Compound & Case & Functional & Remark & Reaction threshold energy from thermochemistry at 0 K [eV] \\
\hline
Rh⁻ production from gas-phase RhBr by electron attachment with Br atom loss & - & B2GP-PLYP-D3(BJ)//ωB97X-D3(BJ) & not checked against measurements; includes a large, rough spin-orbit shift; an atom's spin-orbit lowering may be too small & 2.09 \\
gas-phase dissociative ionization e⁻ + GaH2Ph → GaH2⁺ + Ph + 2 e⁻ & - & CCSD(T)//ωB97X-D3(BJ) & not checked against measurements & 10.79 \\
H⁻ production by DEA to gas-phase GaH(NH$_{2}$) with Ga(NH$_{2}$) as the neutral fragment & - & PBE0-D3(BJ)//ωB97X-D3(BJ) & not checked against measurements & 0.72 \\
gas-phase ion-pair formation e⁻ + SiI(NMe2) → SiI⁺ + NMe2⁻ + e⁻ & - & B2GP-PLYP-D3(BJ)//ωB97X-D3(BJ) & not checked against measurements & 10.62 \\
gas-phase dissociative ionization e⁻ + As(OEt)3 → As(OEt)2 + OEt⁺ (rearranged) + 2 e⁻ & - & PBE0-D3(BJ)//ωB97X-D3(BJ) & not checked against measurements & 9.50 \\
gas-phase dissociative ionization e⁻ + i-C3F7OCH3 → CH3OCFCF3⁺ + CF3 + 2 e⁻ & parent molecule: heptafluoroisopropyl methyl ether & B2GP-PLYP-D3(BJ)//ωB97X-D3(BJ) & this method's mean absolute error is over its lab check's limit & 11.08 \\
dissociative electron capture by gaseous WO$_{2}$H to give WO$_{2}$⁻ and atomic hydrogen & - & PBE0-D3(BJ)//ωB97X-D3(BJ) & not checked against measurements & 1.18 \\
gas-phase ion-pair formation e⁻ + CH2Ph → C7H6⁺ (SMILES [CH]c1ccccc1) + H⁻ + e⁻ & parent molecule: benzyl radical & r²SCAN-D4//ωB97X-D3(BJ) & not checked against measurements & 11.38 \\